Calculated properties

Crystal	Symmetry	Case	Functional	Remark	Result
CdZn3O4	P-4m2	-1.5% biaxial strain in the (001) plane	LDA	-	ΔE vs. the undeformed cell 1.314 meV/atom; direction-averaged in-plane stress σ_ip (positive for tension) -1.177 GPa
Ba2LaIrO6	C2/m, no. 12	+0.5% (001) biaxial strain	CHGNet 0.3.0 (machine-learned potential)	-	ΔE vs. the undeformed cell -0.001 meV/atom; direction-averaged in-plane stress σ_ip (positive for tension) 0.164 GPa
Zn2Ge2PAs3	P1, no. 1	uniaxial strain ∥ [100]: +2%, transverse dimensions constant	GGA-PBEsol	-	ΔE vs. the undeformed cell 3.091 meV/atom; uniaxial stress (tension positive) 2.416 GPa
Mn3Sn	Fm-3m, no. 225	-1.5% [001] uniaxial strain	PET-OMat-S (machine-learned potential)	not the ground state	ΔE vs. the undeformed cell 0.683 meV/atom; uniaxial stress (tension positive) -1.088 GPa